{"formula": "amorphous Si3N4", "case": "reaction Si-N + HCl → Si-Cl + H-N of one molecule with one Si-N bond, at one 1.68 Å bond picked as typical, with the attacked Si bonded to 4 N, and the leaving N to 3 Si at angles of 126° and 137° to the bond, in the product", "xc": "r2SCAN+rVV10", "remark": "a learned potential made the glass; other bonds change too; the molecule splits at another bond first; the attacked bond doesn't fully break", "separation between the Si under attack and the departing N [Å]": 1.82, "r(Si_attacked–Cl_molecule) [Å]": 2.55, "distance between the attacking molecule's chlorine and the transferring hydrogen [Å]": 2.31, "interatomic distance between the departing N and the migrating H [Å]": 1.04}